CuInSn in Ima2, No. 46 | PET-OMat-S (machine-learned potential) (remark: without LO-TO splitting) | highest optical phonon frequency at Γ 147 cm^-1